Within DFT-r2SCAN, a neutral missing C atom (site 3 of 3) in ordered Sn0.2Si0.8C (I-4m2) (50-atom cell) is found to have an average nearest-neighbor outward relaxation at the defect site of -0.062 Å and a largest atomic shift in the host crystal of 0.216 Å.
A P-on-N substitution (site 2 of 4) in ordered Hf0.5Zr0.5N (P-6m2) (4.17% P) was studied in DFT-PBEsol, where its density of states N(E) averaged over approximately EF ± 0.4 eV equals 0.261 states/eV per atom.
Within DFT-PBEsol, the (110) ZrTaC2 surface (P4/mmm) (4.6 Å film) is found to have a density of states N(E) averaged over approximately EF ± 0.2 eV of 0.312 states/eV per atom.
Within PBE+D3(BJ), Hf3TaSe8 (C2/m) is found to have a ΔHf of -1.18 eV/atom.